Simulation summary

gas-phase oxidative addition Ir(MeC(NMe)2)(CO) + CH3CH2I → Ir(MeC(NMe)2)(C2H5)I(CO), Me-amd: N,N'-dimethylacetamidinate
functional: ωB97X-D3(BJ)
entropy of activation at 298 K and 1 bar (singlet pathway, from separated reactants): -191.8 J/(mol K)
ΔZPE‡ (singlet, relative to separated reactants): -0.8 kJ mol⁻¹

gas-phase protolysis Ni(EtCp)2 + HI → Ni(EtCp)I + EtCpH, EtCpH: 1-ethylcyclopentadiene
functional: ωB97X-D3(BJ)
entropy of activation along the spin-triplet route from free reactants at 298 K (1 bar standard state): -152.7 J/(mol K)
zero-point energy contribution to the activation enthalpy relative to the separated reactants on the triplet pathway: 0.5 kJ mol⁻¹

vapor-phase oxidative addition (OA) step Rh(CH2CHCH2)(CO)2 + CH4 → RhH(CH2CHCH2)(CH3)(CO)2
functional: ωB97X-D3(BJ)
entropy of activation at 298 K and 1 bar (singlet pathway, from separated reactants): -132.4 J/(mol K)
ΔZPE‡ (singlet, relative to separated reactants): -1.8 kJ mol⁻¹

gas-phase abstraction pathway from Ta(CH3)3Cl2 + NH2 to Ta(CH2)(CH3)2Cl2 + NH3
functional: ωB97X-D3(BJ)
entropy of activation at 298 K and 1 bar (doublet pathway, from separated reactants): -158.0 J/(mol K)
zero-point energy of the doublet transition state relative to the separated reactants: 6.1 kJ mol⁻¹

gas-phase ligand exchange Al(CH3CH(CH3)O)(CH3)2 + SiCl(CH3)3 → Al(CH3)2Cl + Si(CH3)3(OCH(CH3)2)
functional: ωB97X-D3(BJ)
entropy of activation at 298 K and 1 bar (singlet pathway, from separated reactants): -223.0 J/(mol K)
ΔZPE‡ (singlet, relative to separated reactants): 8.5 kJ mol⁻¹

gas-phase reaction Hf(OH)2I2 + H2O → Hf(OH)3I + HI
functional: ωB97X-D3(BJ)
entropy of activation at 298 K and 1 bar (singlet pathway, from separated reactants): -141.1 J/(mol K)
ΔZPE‡ (singlet, relative to separated reactants): -10.2 kJ mol⁻¹

the gas-phase protolysis V(N(CH3)2)4 + CH3OH → V(N(CH3)2)3(CH3O) + HN(CH3)2
functional: ωB97X-D3(BJ)
entropy of activation at 298 K and 1 bar (doublet pathway, from separated reactants): -180.3 J/(mol K)
zero-point energy of the doublet transition state relative to the separated reactants: -0.9 kJ mol⁻¹

the gas-phase reaction Si(CH3)3(OCH3) + SiCl(OSiH3)3 → SiCl(CH3)3 + Si(OCH3)(OSiH3)3, second reactant: a molecular model of a chloride; surface modeled: silica
functional: ωB97X-D3(BJ)
entropy of activation at 298 K and 1 bar (singlet pathway, from separated reactants): -218.3 J/(mol K)
ΔZPE‡ (singlet, relative to separated reactants): 8.5 kJ mol⁻¹

the gas-phase protolysis InCp + HI → InI + CpH
functional: ωB97X-D3(BJ)
entropy of activation at 298 K and 1 bar (singlet pathway, from separated reactants): -128.0 J/(mol K)
ΔZPE‡ (singlet, relative to separated reactants): -2.3 kJ mol⁻¹

gas-phase abstraction pathway from SiH(CH3)3 + CH3 to Si(CH3)3 + CH4
functional: ωB97X-D3(BJ)
entropy of activation at 298 K and 1 bar (doublet pathway, from separated reactants): -118.8 J/(mol K)
zero-point energy of the doublet transition state relative to the separated reactants: 0.3 kJ mol⁻¹

gas-phase protolysis Sc(Me-amd)Cp2 + N2H4 → Sc(Me-amd)(NH2NH)Cp + CpH, Me-amd: N,N'-dimethylacetamidinate
functional: ωB97X-D3(BJ)
entropy of activation at 298 K and 1 bar (singlet pathway, from separated reactants): -189.8 J/(mol K)
ΔZPE‡ (singlet, relative to separated reactants): -10.8 kJ mol⁻¹

the gas-phase reaction TiCl3(NMe2) → TiHCl3 + MeN=CH2
functional: PBE0-D3(BJ)
remark: not checked against measurements; the saddle lies below the separated products
one-step activation entropy at 298 K and 1 bar: -1 J/(mol K)